Computed values

ordered Zr0.25Hf0.75O2 (C2/m) by MACE-MPA-0 (machine-learned potential) -> energy relative to the P-4m2 order 0.572 meV/atom
ordered ZnS0.5Se0.5 (F-43m) by Stillinger-Weber (force field) -> energy relative to the P-4m2 order 2.110 meV/atom
TiSi3O8 (P-4m2), Pmm2 ordered phase by DFT-HSE06 -> energy relative to the P-4m2 order 0.000 meV/atom
ordered Al0.5In0.5Sb (Ima2) by SevenNet-0 (machine-learned potential) -> energy relative to the P-4m2 order 1.738 meV/atom
ordered Hf0.25Zr0.75O2 (C2/c) by WC (remark: doubtful: it includes the strain energy of another functional's geometry) -> energy relative to the P-4m2 order 0.467 meV/atom
InAlP2 (Ima2) by DFT (LDA) (remark: doubtful: it includes the strain energy of another functional's geometry) -> energy relative to the P-4m2 order 6.680 meV/atom
Ga2PN (Ima2), Ima2 ordered phase by DFT-PBEsol -> energy relative to the P-4m2 order 18.26 meV/atom
ordered InP0.25As0.75 (I-42m) by DFT-PBEsol -> energy relative to the P-4m2 order -0.811 meV/atom
copper zinc oxide CuZnO2 (Ima2) by DFT (LDA) (remark: doubtful: it includes the strain energy of another functional's geometry) -> energy relative to the P-4m2 order -13.49 meV/atom
lithium tetraiodoaluminate (Pban) by PET-OMat-S+D3(BJ) (machine-learned potential) -> energy relative to the P-4m2 order -253.9 meV/atom
ordered In0.75Al0.25P (I2_12_12_1) by HSE03 (remark: doubtful: it includes the strain energy of another functional's geometry) -> energy relative to the P-4m2 order -5.755 meV/atom
ordered AlAs0.5Sb0.5 (P-4m2), P222 ordered phase by SevenNet-0 (machine-learned potential) -> energy relative to the P-4m2 order 0.000 meV/atom
ordered Al0.5Ga0.5P (F-43m) by GFN1-xTB (tight binding) -> energy relative to the P-4m2 order 3.869 meV/atom
SnSi3Ge4 (I212121) by GFN1-xTB (tight binding) -> energy relative to the P-4m2 order -13.38 meV/atom
GaBP2 (I2_12_12_1) by WC (remark: doubtful: it includes the strain energy of another functional's geometry) -> energy relative to the P-4m2 order -53.59 meV/atom
GaAlN2 (R3m) by DFT-r2SCAN (remark: doubtful: it includes the strain energy of another functional's geometry) -> energy relative to the P-4m2 order 5.873 meV/atom